{"compound": "silanol-terminated SiO2 (α-cristobalite, (101) face) with 4.9 single ≡Si–OH sites per nm²", "system": "C atom (in a molecule with no bond to the surface; bonded to N and 3 C) of intact adsorbed tBuNH2, coverage 0.61 per nm²", "method": "HSE06 ΔSCF on r2SCAN+rVV10 geometries", "remark": "its lab check passed, but had no case like this", "core-level C 1s binding energy (from the vacuum level of the adsorbate-free surface, calibrated to one measured line) [eV]": 291.71}
{"compound": "bare monoclinic-phase HfO2 (001) substrate", "system": "C atom (bonded to 3 H and C; 2.1 Å above the adsorbate-free surface's top heavy atom; one of 2 alike) of intact adsorbed AlEt3, coverage 0.95 per nm²", "method": "HSE06 ΔSCF on r2SCAN+rVV10 geometries", "remark": "its lab check passed, but had no case like this; the surface is metastable, as it has a lower form; at best metastable, as a reacted form is lower", "core-level C 1s binding energy (from the vacuum level of the adsorbate-free surface, calibrated to one measured line) [eV]": 289.77}